First-principles data

Compound; Space group; System; Method; Substitution energy [eV]
MgY2Rh4P3; C222, No. 21; zirconium atom occupying an yttrium lattice site (ZrY), 1 in every 6 substituted; HSE06; 0.7
SrCuIn3; I4mm; Ba substituting for Sr, 1 in 5; r2SCAN; -0.1